Calculated properties

## CaGaSiH (#156)
DFT-r2SCAN results
calculated minimum vertical band gap: 1.549 eV

## γ-MoC
DFT-PBEsol results
average DOS within approximately ±0.4 eV of the Fermi level: 0.224 states/eV per atom
polarization-averaged intraband plasma energy: 4.293 eV
free-carrier plasma energy in the ab plane: 4.447 eV
Drude ħω_p (c-axis component): 3.967 eV
directionally averaged resistivity–mean free path product: 16.09 10⁻¹⁶ Ω m²
ρλ perpendicular to the c-axis: 15.16 10⁻¹⁶ Ω m²

## LaLiSi3 (I4mm)
DFT-PBE results
cell volume per atom: 19.0 Å³ per atom

## Ta2NbN3 (#187)
PET-MAD-S 1.6 (machine-learned potential) results
ΔEf: -1.36 eV per atom